Calculated properties

- In7Pd3 (Im-3m), Bi atom occupying a Pd lattice site, 1/12 substitution: r²SCAN (remark: doubtful) substitution energy 2.84 eV
- Au3Sb2 (Ibam), Ga atom occupying a Sb lattice site, 1/12 substitution: SOGGA11 (remark: doubtful: it includes the strain energy of another functional's geometry) substitution energy -0.16 eV
- MgHg3Se4 (P-43m), Bi substituting for Se, 1 in 16: HSE (remark: doubtful: it includes the strain energy of another functional's geometry) substitution energy 2.51 eV
- cubic HfO7V2 (Pa-3), Ge atom occupying a vanadium lattice site, 1/8 substitution: GGA-PBEsol (remark: doubtful: two programs disagree under PBEsol) substitution energy 5.08 eV
- InNi4Zr (F-43m), Au atom occupying a Ni lattice site, 1/16 substitution: r²SCAN substitution energy 0.46 eV
- MgFe6P4 (P-6m2), As substituting for P (6-fold site), 1 in 12: DFT-LDA (remark: doubtful: it includes the strain energy of another functional's geometry) substitution energy 1.25 eV
- Cu2GeTe4Zn (I-4), Na atom occupying a Cu lattice site (site 2 of 2), 1/8 substitution: r²SCAN substitution energy -0.87 eV
- CaScZn4 (F-43m), Lu atom occupying a Sc lattice site, 1/4 substitution: rMS-RPBEl substitution energy 0.03 eV
- graphite (C) (P63/mmc), S substituting for C (site 1 of 2), 1 in 48: r2SCAN+rVV10 (remark: doubtful: the cell's symmetry or starting geometry may have kept it from a lower structure) substitution energy 5.40 eV
- Mg3Zr4 (P63/m), Sn substituting for Mg, 1 in 12: r²SCAN substitution energy -1.15 eV
- Ge2Sc5Te2 (Cmce), Si atom occupying a Ge lattice site, 1/8 substitution: PET-OMat-S (machine-learned potential) substitution energy 0.10 eV
- L12 Rh3V, Mo atom occupying a Rh lattice site, 1/24 substitution: OFR2 (remark: doubtful: it includes the strain energy of another functional's geometry) substitution energy 0.66 eV